{"compound": "SnGeO2", "space_group": "Pc", "system": "under biaxial strain of +1% in the (010) plane, other dimensions fixed", "method": "HSE06", "calculated band-gap energy [eV]": 2.42}